DFT results

Task: estimate the PBE+D3(BJ) result for trigonal ordered Cd0.5Zn0.5S (No. 156) (-1.2% strain applied along the [1-100] axis).
Answer: E_strained − E_unstrained 0.623 meV/atom and σ (uniaxial, tension positive) -0.662 GPa

Task: estimate the PET-OMat-S (machine-learned potential) result for MnNiAl (P63/mmc) (+2% uniaxial strain along [1-100], other dimensions held).
Answer: E_strained − E_unstrained 3.859 meV/atom and σ (uniaxial, tension positive) 4.799 GPa

Q: What does DFT (PBEsol) give for orthorhombic ordered W0.5Mo0.5 (No. 25) (+2.4% strain applied along the [010] axis) (remark: doubtful)?
A: The E_strained − E_unstrained is 9.130 meV/atom.

Task: estimate the PET-MAD-S 1.6+D3(BJ) (machine-learned potential) result for monoclinic Ta3NbAs3P (No. 5) ((001)-plane biaxial strain: +2.4%).
Answer: E_strained − E_unstrained 21.77 meV/atom and average in-plane stress (tensile positive) 8.297 GPa

Task: estimate the vdW-DF2 result for SrCuSb (P63/mmc) (+3% biaxial strain in the (0001) plane).
Answer: E_strained − E_unstrained 17.28 meV/atom and average in-plane stress (tensile positive) 2.986 GPa

Task: estimate the PET-OMat-S (machine-learned potential) result for ferroelectric LiTaO3 (R3c) (+1.6% uniaxial strain along [0001]).
Answer: E_strained − E_unstrained 1.929 meV/atom and σ (uniaxial, tension positive) 3.513 GPa

Q: What does MACE-MPA-0 (machine-learned potential) give for orthorhombic InGaAlP3 (No. 44) ((001)-plane biaxial strain: -2%)?
A: The E_strained − E_unstrained is 6.358 meV/atom and the average in-plane stress (tensile positive) is -2.252 GPa.

Q: What does SevenNet-0 (machine-learned potential) give for Pb2TiRuO6 (I4/m) (-0.8% uniaxial strain along [001])?
A: The E_strained − E_unstrained is 0.400 meV/atom and the σ (uniaxial, tension positive) is -1.291 GPa.